DFT results

GGA-PBEsol predicts that ordered Hf₀.₅Zr₀.₅O₂ in P2₁/c has a computed bandgap energy of 3.68 eV.
PBE+D3 gives a sheet of SnGeSe4 in C2/m (1 layer) a computed bandgap energy of 0.33 eV.
HSE06@PBE predicts that Ga₃PAs₂ in P6₃mc has a computed bandgap energy of 1.52 eV.
HSE06@PBE gives ZnSiCS in R3m a computed bandgap energy of 1.88 eV.
GGA-PBEsol gives the (110) surface of VFe in Pm-3m (6.0 Å film) a computed bandgap energy of 0.00 eV.
GGA-PBE predicts that the (100) surface plane of In₂MoWAs₂ in C2/m (film thickness 14.0 Å) has a computed bandgap energy of 0.00 eV.
HSE06@PBE predicts that a sheet of HfZrP2Cl2 (remark: doubtful: the step to a band edge, which was taken from another method's bands, may not hold here) has a computed bandgap energy of 1.99 eV.
HSE06@PBE predicts that Al₆SbAs₅ in P31m has a computed bandgap energy of 2.05 eV.